First-principles data

Q: What does HSE06 give for the (001) surface of hafnium chromium nitride (Hf₂CrN₃) in I4/mmm (film 19.7 angstroms in thickness)?
A: The net magnetization is 0.52 μB per atom.

Q: What does PBEsol give for the (110) surface of Er-Tl compound ErTl in Pm3̄m (film 10.6 angstroms in thickness)?
A: The net magnetization is 1.21 μB per atom.

Q: What does optB86b-vdW give for the (100) surface of CoPtNi2 in I4/mmm (9.0 Å film)?
A: The net magnetization is 0.91 μB per atom.

Q: What does r²SCAN give for the (100) surface of Mn-Al compound MnAl in Pmma (film 14.9 angstroms in thickness)?
A: The net magnetization is 1.53 μB per atom.

Task: estimate the r²SCAN result for strontium cobalt platinum oxide (Sr₂CoPtO₆) in I4/m (remark: doubtful: it relaxed to a cell whose proportions differ from the given one's by over 8%).
Answer: net magnetization 0.50 μB per atom

Task: estimate the r²SCAN result for the Sc-Ti-Co compound ScTiCo₂ in Fm3̄m.
Answer: net magnetization 0.27 μB per atom

Task: estimate the LDA result for the Pt-Ni compound PtNi₂ in Cmcm.
Answer: net magnetization 0.54 μB per atom

Task: estimate the r2SCAN+rVV10 result for zirconium molybdenum oxide (Zr₂MoO₆) in C2/m.
Answer: net magnetization 0.22 μB per atom

Task: estimate the r²SCAN result for CoPt3Ni2 in Cmmm.
Answer: net magnetization 0.83 μB per atom

Task: estimate the PBEsol result for the (10-10) surface of Sc2Fe3Si in P63/mmc (4.2 Å film).
Answer: net magnetization 0.92 μB per atom

Q: What does optPBE-vdW give for the Np-Pd compound NpPd₃ in P6₃/mmc?
A: The net magnetization is 0.84 μB per atom.

Q: What does r²SCAN give for the (100) surface of Ir-Rh-Co compound IrRhCo₂ in I4̄m2 (film 3.6 angstroms in thickness)?
A: The net magnetization is 1.55 μB per atom.

Q: What does r²SCAN give for the (100) surface of orthorhombic YNiO₃ (film 8.2 angstroms in thickness)?
A: The net magnetization is 0.20 μB per atom.

Q: What does PBEsol give for V2FeS4 in C2/m?
A: The net magnetization is 0.09 μB per atom.

Q: What does HSE06 give for the (100) surface of cobalt silicide (CoSi) in Pnma (film 7.9 angstroms in thickness)?
A: The net magnetization is 0.56 μB per atom.

Task: estimate the HSEsol result for Nb5CrMn4 in P4/mmm.
Answer: net magnetization 0.10 μB per atom

Task: estimate the HISS result for the (112̄0) surface of Ru-Co compound RuCo₃ in P6̄m2 (film 3.8 angstroms in thickness).
Answer: net magnetization 2.01 μB per atom

Task: estimate the HSE12 result for the (100) surface of tin manganese telluride (Sn₂MnTe₄) in C2/m (film 6.8 angstroms in thickness).
Answer: net magnetization 0.52 μB per atom

Task: estimate the HSE06 result for the Hf-Fe-Rh compound Hf₃FeRh₂ in P4/mmm.
Answer: net magnetization 0.27 μB per atom

Q: What does PBEsol give for RbKMn2Cl6 in Cmmm?
A: The net magnetization is 1.00 μB per atom.

Q: What does LDA give for a (010)-oriented slab of iron cobalt silicide (FeCoSi) (roughly 7 Å in thickness, outermost Co sites occupied by Hf)?
A: The net magnetization is 0.46 μB per atom.

Q: What does LDA give for the (001) surface of Cr-Al compound CrAl₂ in I4₁/amd (film 11.5 angstroms in thickness)?
A: The net magnetization is 0.92 μB per atom.

Task: estimate the PBEsol result for the (110) surface of vanadium tin oxide (VSnO₄) in I4₁md (film 6.9 angstroms in thickness).
Answer: net magnetization 0.07 μB per atom

Task: estimate the BEEF-vdW result for iron indium nitride (Fe₇InN₂) in Fm3̄m.
Answer: net magnetization 1.61 μB per atom

Task: estimate the r2SCAN+rVV10 result for the (100) surface of yttrium manganese iron germanide (YMnFeGe₂) in I4̄m2 (film 7.8 angstroms in thickness).
Answer: net magnetization 1.18 μB per atom

Task: estimate the rev-vdW-DF2 result for the (110) surface of VRuCoGa in P4mm (6.3 Å film).
Answer: net magnetization 0.00 μB per atom

Task: estimate the r²SCAN result for the (110) surface of Ti-Mn-Cu compound Ti₅Mn₄Cu in P4/mmm (film 4.2 angstroms in thickness) (remark: doubtful).
Answer: net magnetization 0.50 μB per atom

Q: What does r2SCAN+rVV10 give for titanium manganese sulfide (TiMnS₄) in C2/m?
A: The net magnetization is 0.50 μB per atom.

Task: estimate the HISS result for a (112̄0)-oriented slab of francium chromium selenide (FrCrSe₂) (film thickness ~8 Å, plane indexed on the ordered lattice).
Answer: net magnetization 0.75 μB per atom

Task: estimate the PBEsol result for the (111) surface of cesium uranium bromide (Cs₂UBr₆) in Fm3̄m (film 12.7 angstroms in thickness).
Answer: net magnetization 0.22 μB per atom

Q: What does r2SCAN+D3(BJ) give for the (001) surface of K2IrO4 in C2/m (17.4 Å film)?
A: The net magnetization is 0.14 μB per atom.

Task: estimate the r²SCAN result for the (110) surface of Ti-Mn-Fe-Al compound TiMnFeAl in F4̄3m (film 6.2 angstroms in thickness) (remark: doubtful).
Answer: net magnetization 0.98 μB per atom